{"formula": "cubic BaCl2", "sg": "Fm-3m", "case": "(110) surface, 12.9 Å film", "xc": "GGA-PBE", "ionization potential (IP) [eV]": 6.11}
{"formula": "cadmium mercury sulfide CdHg₅S₆", "sg": "P31m", "xc": "Stillinger-Weber (force field)", "polycrystalline transverse sound velocity [km s⁻¹]": 1.924, "Debye characteristic temperature from elastic data [K]": 219.3}